DFT results

SevenNet-0 (machine-learned potential) run on monoclinic ordered InP0.8As0.2 (C2/m), neutral indium vacancy defect (Vac_In) (site 1 of 3), 30-atom cell, from the pure elements finished: defect formation energy = 1.12 eV
DFT (LDA) run on monoclinic ordered GaP0.5As0.5 (P21/m) finished: hole effective mass (harmonic mean over directions) = 0.141 m_0
r2SCAN+rVV10 run on monoclinic CrMoP4 (Cm) finished: average volume per atom = 13.5 Å³ per atom
MACE-MPA-0 (machine-learned potential) run on tetragonal In4CuAu(101) (P4/mmm), 14.8 Å film finished: surface energy per unit area = 0.52 J/m^2
PET-OMAD-S (machine-learned potential) run on rhombohedral ordered ZrSe0.25S1.75 (R3m) finished: heat of formation = -1.55 eV atom⁻¹
DFT-PBEsol run on monoclinic Bi2Pd4Ca3(001) (C2/m), 8.9 Å film finished: surface energy per unit area = 0.82 J/m^2
PET-OMat-S (machine-learned potential) run on CsRbNa2Se2 (P4mm), Pb substituting for Na, 1 in 8 finished: substitution energy = 2.06 eV
rMS-RPBEl run on orthorhombic Sn3Co2Mn (Cmmm) finished: DOS near EF (about ±0.4 eV) = 0.575 states/eV per atom, spin polarization near the Fermi level = 1.09 %, largest single-site spin moment (m_max) = 3.109 μB
DFT-PBEsol run on tetragonal PbMgP2 (I-42d) finished: Debye characteristic temperature from elastic data = 244.0 K
DFT-PBEsol run on orthorhombic InAu(001) (Cmcm), 6.4 Å film finished: DOS near EF (about ±0.2 eV) = 0.473 states/eV per atom
rev-vdW-DF2 run on Pt3PdSe8 (R-3m), sheet, 2 layers finished: calculated band-gap energy = 0.26 eV
BLYP run on Na2AgPO4 (I-42m), (100) surface, 12.1 Å film (remark: doubtful: it includes the strain energy of another functional's geometry) finished: surface energy per unit area = 0.75 J/m^2